DFT results

[r²SCAN+rVV10] tetragonal Si3Ge(112) [diamond structure (110)]/cubic Si(110): W_sep = 3.60 J m-2, shortest nearest-neighbor distance across the interface = 2.35 Å, potential step due to the interface dipole = -0.00185 eV
[r²SCAN+rVV10 with HSE06 band edges] trirutile MgSb2O6(001) covered by cubic TmAu(100), lattice match 2 (remark: this method failed a lab check: a barrier's change between two metals on one substrate; 4f levels left out): Schottky barrier height for electrons = 0.0385 eV, Schottky barrier height for holes = 3.23 eV
[HSE06 + SOC] GaSb0.75As0.25/In0.4375Al0.25Ga0.3125As0.875Sb0.125 heterojunction, strained to GaSb (001): CBM of In0.4375Al0.25Ga0.3125As0.875Sb0.125 relative to GaSb0.75As0.25 = -0.245 eV, VBM of GaSb0.75As0.25 relative to In0.4375Al0.25Ga0.3125As0.875Sb0.125 = 0.384 eV, calculated energy gap of GaSb0.75As0.25 = 0.325 eV, calculated energy gap of In0.4375Al0.25Ga0.3125As0.875Sb0.125 = 0.464 eV
[r2SCAN] Rh2ZnGa [Fm-3m, no. 225]: incompressibility = 209 GPa
[r²SCAN+rVV10] hexagonal BN(0001)/rhombohedral NiCl2(0001), lattice match 2: W_sep = 0.293 J m-2, shortest nearest-neighbor distance across the interface = 3.31 Å, potential step due to the interface dipole = -0.0667 eV
[r²SCAN+rVV10 with HSE06 band edges] film of cubic LiBr(100) on rhombohedral NaErS2(10-14) (remark: 4f levels left out): VBM of LiBr relative to NaErS2 = -1.07 eV, CBM of LiBr relative to NaErS2 = 1.92 eV
[HSE06 + SOC] Ga0.3125In0.6875As/AlSb0.375As0.625 heterojunction, strained to In0.75Al0.25As (001): CBM of AlSb0.375As0.625 relative to Ga0.3125In0.6875As = 0.946 eV, VBM of Ga0.3125In0.6875As relative to AlSb0.375As0.625 = 0.0541 eV, calculated energy gap of Ga0.3125In0.6875As = 0.405 eV, calculated energy gap of AlSb0.375As0.625 = 1.41 eV
[r²SCAN with hybrid band edges] a-Al0.6La0.4O1.5/4H-SiC heterojunction (remark: a learned potential made the glass; this method failed a lab check: barrier for electrons): conduction band offset (Al0.6La0.4O1.5 relative to 4H-SiC) = 1.01 eV
[r²SCAN+rVV10] cubic SrF2(110)/rhombohedral LiRhO2(10-14): W_sep = 0.950 J m-2, shortest nearest-neighbor distance across the interface = 2.07 Å, potential step due to the interface dipole = -1.23 eV
[r2SCAN] a-Al2O3 covered by Ba3Ir (remark: a learned potential made the glass; this method failed a lab check: effective work function on HfO₂): effective workfunction Φ_eff = 3.28 eV
[r²SCAN+rVV10] Fm-3m LaS(100) on P63/mmc AuSn(10-11): shortest nearest-neighbor distance across the interface = 2.55 Å
[r²SCAN+rVV10 with HSE06 band edges] monoclinic As2Te3(100) covered by B2 PrMg(100) (remark: this method failed a lab check: a barrier's change between two metals on one substrate; 4f levels left out): Schottky barrier height for electrons = 0.499 eV, Schottky barrier height for holes = 0.166 eV
[r²SCAN+rVV10 with HSE06 band edges] I4/mmm SnF4(001) on I-42d CuAlTe2(001), fit 2: VBM of SnF4 relative to CuAlTe2 = -3.74 eV, CBM of SnF4 relative to CuAlTe2 = -0.307 eV
[r²SCAN+rVV10 with HSE06 band edges] film of rhombohedral YOF(0001) on tetragonal LuPO4(100): VBM of YOF relative to LuPO4 = 0.359 eV, CBM of YOF relative to LuPO4 = -1.27 eV
[r²SCAN+rVV10] fcc Cu(110)/rhombohedral B6P(10-11): shortest nearest-neighbor distance across the interface = 2.01 Å, potential step due to the interface dipole = -1.07 eV
[r2SCAN] TiCoB3 [Cmcm, no. 63]: ΔHf = -0.75 eV atom⁻¹
[r²SCAN+rVV10 with HSE06 band edges] Fm-3m KCl(100) on Pmn21 Cu2ZnSiS4(110), fit 2: VBM of KCl relative to Cu2ZnSiS4 = -2.65 eV, CBM of KCl relative to Cu2ZnSiS4 = 1.24 eV
[r²SCAN+rVV10] fcc Pt(111)/α-Ta(100), lattice match 2: W_sep = 5.77 J m-2, shortest nearest-neighbor distance across the interface = 2.56 Å, ΔΦ (Pt relative to Ta) = 1.97 eV
[HSE06 + SOC] GaN/Ga0.125Al0.875N heterojunction, strained to Al0.625Ga0.375N (0001) (remark: this method failed a lab check: barrier for holes): VBM of GaN relative to Ga0.125Al0.875N = 0.675 eV
[HSE06 + SOC] GaSb/In0.1875Al0.8125As0.5625Sb0.4375 heterojunction, strained to GaSb (001): VBM of GaSb relative to In0.1875Al0.8125As0.5625Sb0.4375 = 0.599 eV, calculated energy gap of GaSb = 0.589 eV
[r²SCAN+rVV10] hexagonal Zr(10-10)/cubic CaO(100) (remark: this method failed a lab check: work of separation): W_sep = 1.53 J m-2
[r²SCAN+rVV10 with HSE06 band edges] film of cubic ZnS(100) on orthorhombic Bi2TeO6(010): VBM of ZnS relative to Bi2TeO6 = 1.72 eV, CBM of ZnS relative to Bi2TeO6 = 2.15 eV
[r²SCAN+rVV10] tetragonal ZnF2(100)/cubic BaS(100), lattice match 2: W_sep = 0.939 J m-2, shortest nearest-neighbor distance across the interface = 2.21 Å, potential step due to the interface dipole = 2.08 eV
[r²SCAN+rVV10] monolayer SnSe on PtTe2: work of separation without relaxation = 0.383 J m-2, out-of-plane spacing between the 2D layer and the electrode = 3.23 Å, work function Φ of the contact = 4.39 eV, vacuum level shift on adding the 2D layer = -0.124 eV